Task: estimate the hybrid DFT (HSE06) result for Ca1 Ni2 O7 Sn2 in I4/mmm (remark: not the ground state).
Answer: largest spin moment on one atom 1.749 μB

Task: estimate the DFT (LDA) result for Br5 Ni1 Rb2 in I4mm.
Answer: largest spin moment on one atom 0.602 μB